First-principles data

Calculations on tetragonal TaPd2Cu (P4/mmm, tetragonal) with PET-OMat-S (machine-learned potential) yield a K0 of 173 GPa.

Calculations on trigonal In3Ga3N2As4 (P3m1, trigonal) with PBEsol yield a K0 of 78 GPa.

Calculations on tetragonal ScTi3P2 (I4mm, tetragonal) with PBEsol yield a K0 of 140 GPa.

With r²SCAN, we obtain for trigonal PbBi2O6 (P-31m, trigonal) (on the lattice of CaBi2O6) a K0 of 122 GPa.